DD-PBE0 on HSE06 geometries run on 4H-SiC, Mg_Si-Sc_Si complex, 4H polytype, charge -1, spin 1, on the hexagonal site of Si and the quasi-cubic site of Si, about C1 symmetry, nucleus: C with 3 Si at 1.82 to 1.84 Å and 1 Mg at 2.06 Å, 3.24 Å from the atom with the most spin (remark: the ground state is unsure) finished: ¹³C Fermi contact term a = 7.86 MHz, ¹³C anisotropic hyperfine parameter b (A∥ = a + 2b) = 7.32 MHz, spin density integrated over the atom's Voronoi cell = 0.149 electrons
PBEsol on HSE06 geometries run on diamond (C), Re_C defect, charge +1, spin 1, about Td symmetry, nucleus: C with 4 C at 1.51 to 1.56 Å, 2.59 Å from the atom with the most spin, mean of 12 alike finished: ¹³C Fermi contact term a = 20.6 MHz, ¹³C anisotropic hyperfine parameter b (A∥ = a + 2b) = 2.11 MHz, spin density integrated over the atom's Voronoi cell = 0.030 electrons